First-principles data

[PBEsol] D019 WIr3 (P63/mmc), r2SCAN structure: average Fermi velocity = 5.28 ×10⁵ m/s
[transition-state theory on rev-vdW-DF2//r2SCAN+rVV10] bare W(110), reaction Hf(NMe2)4 → C8H23HfN4* + H* (by C-H scission; Hf(NMe2)4 = tetrakis(dimethylamido)hafnium) at a full inhibitor layer of 1,3-diisopropylimidazol-2-ylidene (bound by IiPr → C9H15N2* + ½ H2; 1.3 per nm²), less one molecule per cell,, 1.48 nm² cell, gas at 10 Pa (remark: not checked against measurements; an unconfirmed saddle; its electronic state is in doubt; with estimated vibrations): lg(r_net / s⁻¹) per site, competing pathways excluded, T = 150 °C = 4.1, lg(r_net / s⁻¹) per site, competing pathways excluded, T = 250 °C = 4.1, lg(r_net / s⁻¹) per site, competing pathways excluded, T = 350 °C = 4.0
[r2SCAN+rVV10] GaN(0001) with every outermost Ga singly capped (OH:H₂O = 3:1), after adsorptive uptake of 3.8 HCl nm⁻², 1.05 nm² cell (remark: a rebuilt layer, which a real surface needn't reach; the polar slab has an unscreened field; the starting surface has a lower form): initial mean Bader charge on lifted surface Ga with 2 bonds to added Cl = 1.74 e, mean Bader charge after the modification, lifted surface Ga bonded to 2 Cl of the added atoms = 1.83 e
[LDA] monoclinic P21/c Hf₀.₅Zr₀.₅O₂ with 6.25% cation-site La doping and 1.56% of O sites vacant for charge compensation, stress-free, one quasi-random Hf15Zr15La2O63 cell: mean static relative permittivity at constant strain = 19.1, smallest eigenvalue of the static εr tensor at zero strain change = 15.8, intermediate principal value of the clamped static dielectric tensor = 20.0, ε_max^S (static, largest principal value) = 21.5
[RPBE] BH3 adsorbed on Ru(0001), with a quarter layer of O in hcp hollows (2×2), coverage 0.99 per nm², intact (remark: not checked against measurements; at best metastable, as a reacted form is lower in r2SCAN+rVV10): energy of adsorption from half an isolated B₂H₆ molecule = -0.65 eV
[HSE06] N dangling bond (backed by three Al) with added H near the interface of Al2O3 on Al0.25Ga0.75N(0001), 1.3 Å into the Al0.25Ga0.75N from interface 2, the N face, (000-1), of Al0.25Ga0.75N against Al2O3 (remark: one site in one model; a lower structure may be missing; not checked against measurements): binding energy (positive if bound) relative to interstitial H 5.0 Å into the Al0.25Ga0.75N (Fermi level at the VBM of Al0.25Ga0.75N) = 1.11 eV, binding energy (positive if bound) relative to interstitial H 5.0 Å into the Al0.25Ga0.75N (Fermi level at mid-gap of Al0.25Ga0.75N) = 3.28 eV, binding energy (positive if bound) relative to interstitial H 5.0 Å into the Al0.25Ga0.75N (Fermi level at the CBM of Al0.25Ga0.75N) = 1.65 eV
[B2GP-PLYP-D3(BJ)//ωB97X-D3(BJ)] the gas-phase dissociation ZnEt(vinyl) → ZnEt + C2H3 (remark: not checked against measurements): energy required to break the bond at T = 0 K = 3.37 eV
[r2SCAN+rVV10//rev-vdW-DF2] CH₃NCH₂ adsorption on Ni-terminated δ-Ni₂Si(100), axes ordered b < a < c (remark: the same calculation in rev-vdW-DF2 missed its lab check on binding energies): Gibbs adsorption energy within the harmonic approximation at 200 °C and 10 Pa = -0.40 eV, Gibbs adsorption energy within the harmonic approximation at 300 °C and 10 Pa = -0.16 eV, Gibbs adsorption energy within the harmonic approximation at 400 °C and 10 Pa = 0.08 eV
[r2SCAN+rVV10] Re adatom on pristine freestanding monolayer h-BN, at the transition state for passing through: distance of the atom from the monolayer mid-plane = 0.81 Å, Bader charge of Re = 0.92 e, m_Hirshfeld(Re) = 1.39 μB, net spin moment = 1 μB, shortest Re–N distance d_min = 1.90 Å, shortest Re–B distance d_min = 2.03 Å
[HSE06] magnesium oxide (MgO), Au_Mg, charge +1, 2 unpaired electrons: d(Au–O) for the 6 closest O atoms = 2.16 Å, radial force constant kr between Au and each of its 6 nearest O neighbours = 7.6 eV/Å²
[PBEsol (partly with r2SCAN force constants) + T-matrix and Boltzmann transport] diamond (carbon), Feᵢ, charge +1, 1 unpaired electron, no free-carrier scattering, 1e20 defects/cm³ (remark: the same calculation in r2SCAN missed its lab check on dopants that give free carriers; leaves out scattering by the defect's spin or reorientation; from a small supercell, whose images affect the defect strongly): lattice thermal conductivity κL at room temperature for a boundary mean free path of 20 nm = 54.6 W/(m K), lattice thermal conductivity κL at room temperature for a boundary mean free path of 100 nm = 118 W/(m K), lattice thermal conductivity κL at room temperature for a boundary mean free path of 1000 nm = 190 W/(m K)
[r2SCAN-D4//ωB97X-D3(BJ)] the gas-phase dissociation BMe2(NEt2) → BMe(NEt2) + CH3 (remark: not checked against measurements): energy required to break the bond at T = 0 K = 4.00 eV
[PBEsol on HSE06 geometries] pseudomorphic In0.5Ga0.5P on GaAs(001), model's 16 Ga atoms bonded to two As and two P in the GaAs in a stack (remark: atoms' shifts narrowly missed their lab check; one small model of the interface; the alloy is an ordered stand-in): mean initial-state Ga 2p core-level shift (CLS), referenced to the average BE inside the GaAs = 0.03 eV, lowest initial-state Ga 2p BE shift with respect to the average line position in the GaAs interior = 0.01 eV, max ΔBE(Ga 2p), initial state only, vs. the mean line inside the GaAs = 0.06 eV
[PBEsol ΔSCF on r2SCAN+rVV10 geometries] clean AlN(101̄0), Si atom (in C4H13N2Si; bonded to H and 2 N, and to N of the surface) of reacted SiH(NMe2)3 (split into C4H13N2Si (on Al and N) and C2H6N (on Al)), coverage 1.08 per nm² (remark: its lab check passed, but had no case like this; other products may be lower): Si 2p3/2 BE (vs. E_vac of the adsorbate-free surface, one-point calibration to experiment) = 106.26 eV
[r2SCAN+rVV10] InF₃(011̄2), reaction In* + 3 F* → In vacancy + InF3(g) at a top In atom (originally bonded to 6 F), 1.17 nm² cell (remark: not checked against measurements): desorption energy of the volatile etch product = 5.08 eV
[transition-state theory on ωB97M-V//r2SCAN+rVV10] amorphous Al2O3 with 7.2 OH per nm², reaction O-H* + SiMe3(NMe2) → O-SiMe3* + HNMe2 (SiMe3(NMe2) = (dimethylamino)trimethylsilane), 1.11 nm² cell, gas at 10 Pa (remark: r2SCAN+rVV10 missed its lab check on sticking probabilities; a higher saddle may lie on the way; one patch of a glass that a learned potential made; the saddle may be that of another motion; the slab has a lower form): lg(r_net / s⁻¹) per site, competing pathways excluded, T = 150 °C = 0.5, lg(r_net / s⁻¹) per site, competing pathways excluded, T = 250 °C = -0.1, lg(r_net / s⁻¹) per site, competing pathways excluded, T = 350 °C = -0.6, lg(r_net / s⁻¹) per site, competing pathways excluded, T = 450 °C = -0.9